DFT results

Formula & Space group & Method & Average volume per atom [Å3/atom] \\
\hline
NiMnFeF$_{6}$ & No. 149 & r2SCAN+U & 11.8 \\